First-principles data

Crystal & Symmetry & System & Theory & Remark & Result \\
\hline
single Nb atom on freestanding pristine monolayer 1T-ZrS₂ & - & adatom at its adsorption site, supercell with 48 sheet atoms & HSE06+rVV10 on r2SCAN+rVV10 geometries & - & highest filled level relative to the vacuum (on the atom's side) -5.61 eV; lowest empty level relative to the vacuum (on the atom's side) -4.83 eV \\
Cl_O in low-density a-InGaZnO₄ (4.75 g/cm³) & - & original local environment of the O site: 1 Ga at 1.88 Å, 1 Zn at 2.01 Å, 2 In at 2.26 and 2.45 Å & HISS & a learned potential made the glass; not checked against measurements; one site in one model & transition level below conduction band (+1/-1) 0.27 eV \\
pristine W(110) & - & surface W atom (bonded to 10 W, and to Si of the adsorbate; 0.1 Å above the adsorbate-free surface's top heavy atom; one of 2 alike) beside reacted SiCl4 (split into ClSi (on W) and 3 × Cl (on W)), coverage 0.88 × 10¹⁴ cm⁻² & PBEsol ΔSCF on r2SCAN+rVV10 geometries & its lab check passed, but had no case like this; other products may be lower & core-level W 4f7/2 binding energy (from the Fermi level, calibrated to one measured line) 31.25 eV; core-level W 4f7/2 binding-energy shift (relative to the substrate's own line) -0.14 eV \\
a shorted capacitor of polar (Pca21) Hf0.5Zr0.5O2 (111) between Ru(0001) electrodes & - & 6 cation planes thick, ordered alloy, hcp Ru strained to fit the film, abrupt single-domain model, polarization counted from cubic fluorite, with 1 O added for each outermost cation at its top interface, polarized away from the top interface & PBEsol with a finer k-mesh on r2SCAN+rVV10 geometries & the same calculation in HSE06 missed its lab check & electron barrier (interface that the polarization points away from) 2.25 eV; electron barrier (interface that the polarization points toward) 1.77 eV; hole barrier (interface that the polarization points away from) 1.71 eV; hole barrier (interface that the polarization points toward) 2.19 eV \\
hexagonal La₂O₃ & P3̄m1 & complex formed by La-site Al and the O self-interstitial, lowest-energy configuration for each charge state & DD-r2SCAN & not checked against measurements & relaxation volume (charge -2, Fermi level at the valence band top) 3.6 Å³; relaxation volume (charge -2, Fermi level at the conduction band bottom) 2.6 Å³; slope of the formation energy with tensile biaxial strain in the (001) plane (charge -2, Fermi level at the valence band top) 75 meV/%; slope of the formation energy with tensile strain under uniaxial stress along [100] (charge -2, Fermi level at the valence band top, minimum over orientations) -22 meV/%; slope of the formation energy with tensile strain under uniaxial stress along [100] (charge -2, Fermi level at the valence band top, maximum over orientations) 33 meV/% \\
AbA CaC-stacked van der Waals heterostructure of monolayer WSSe (S-W-Se, S side down) on monolayer WSe₂ & - & bottom-up stacking notation, uppercase anions, strained into a commensurate 1×1 cell & HSE06 on r2SCAN+rVV10 geometries & not checked against measurements & theoretical band gap 1.25 eV \\
bare Cu(111) & - & aniline adsorbed, 0.88 nm² cell & rev-vdW-DF2//r2SCAN+rVV10 & this method missed its lab check on desorption & molecular adsorption energy (negative if bound) -0.86 eV \\
GeH4 adsorbed on bare α-Al2O3(0001) & - & coverage 0.73 per nm², intact & RPBE-D3//r2SCAN+rVV10 & not checked against measurements & adsorption energy (negative if bound) -0.49 eV \\